Task: estimate the DFT (r2SCAN) result for SnSiGe5C [Cm].
Answer: highest zone-centre vibration of the computed cell 631.7 cm⁻¹ and energy of mixing from SnSi6C and SnGe6C in the Cm structure 14.65 meV/atom

Q: What does MACE-MPA-0+D3(BJ) (machine-learned potential) give for Sn3SiO8 [P3]?
A: The highest zone-centre vibration of the computed cell is 997.5 cm⁻¹.

Q: What does DFT (r2SCAN) give for Ta2O5 [Pmmn] (+2% uniaxial strain along [001])?
A: The highest zone-centre vibration of the computed cell is 1002 cm⁻¹, the energy relative to the unstrained cell is 4.954 meV/atom and the uniaxial stress, positive in tension is 5.344 GPa.

Q: What does DFT (r2SCAN) give for K2PbBiSb [Ima2]?
A: The highest zone-centre vibration of the computed cell is 145.7 cm⁻¹ and the energy of mixing from K2PbSb2 and K2PbBi2 in the Ibam structure is 0.898 meV/atom.

Task: estimate the SG4 result for Sr2CaGeO [P4/mmm].
Answer: highest zone-centre vibration of the computed cell 375.2 cm⁻¹

Q: What does hybrid DFT (HSE06) give for magnesium cadmium mercury telluride (MgCdHg2Te4) [P-42m]?
A: The highest zone-centre vibration of the computed cell is 243.1 cm⁻¹ and the energy of mixing from MgCd3Te4 and MgHg3Te4 in the P-43m structure is 1.328 meV/atom.

Q: What does DFT (PBEsol) give for cubic barium titanate?
A: The highest zone-centre vibration of the computed cell is 749.0 cm⁻¹.

Q: What does DFT (r2SCAN) give for yttrium scandium niobium oxide (YScNb2O8) [I-4]?
A: The highest zone-centre vibration of the computed cell is 793.7 cm⁻¹.